Computed values

Task: estimate the r²SCAN result for BaCaW2O8 in I-4.
Answer: volume 15 Å³/atom

Task: estimate the CHGNet 0.3.0 (machine-learned potential) result for LiInSe2 in Pna21.
Answer: volume 27 Å³/atom

Q: What does PW91 give for Te2SiO6 in P21/c?
A: The electron effective mass is 0.91 m_e.

Task: estimate the MS2 result for LiMg6GaO8 in P4/mmm (-1% uniaxial strain along [110]).
Answer: calculated band gap 2.7 eV

Q: What does PET-MAD-S 1.6 (machine-learned potential) give for PbMgSSe in P3m1?
A: The bulk modulus is 55 GPa.

Task: estimate the r²SCAN result for ordered Sn0.5Si0.5O2 in Pmmm (at 10 GPa).
Answer: longest distance from Si to its first shell of neighbours 1.956 Å and change in volume -3.686 %

Task: estimate the revPBE result for CuZr in Pm-3m.
Answer: magnetic moment 0.0 μB/atom

Task: estimate the PBE result for Na2MgCd in P63/mmc.
Answer: elastic constant C33 27.05 GPa and elastic constant C44 6.35 GPa

Task: estimate the PBE+D3(BJ) result for PbZnSnS4 in R3m (on the lattice of PbZnGeS4).
Answer: density of states within about 0.2 eV of the Fermi level 0.298 states/eV per atom

Task: estimate the LDA result for CdZnSSe in Pmm2 (remark: doubtful: it includes the strain energy of another functional's geometry).
Answer: formation energy -0.7 eV/atom

Task: estimate the vdW-DF result for fergusonite YNbO4 in C2/c (remark: doubtful).
Answer: electron effective mass 2.09 m_e

Task: estimate the PBE result for PdPt3Ge2Si2 in Pm.
Answer: shortest distance from Si to its first shell of neighbours 2.432 Å and longest distance from Si to its first shell of neighbours 2.976 Å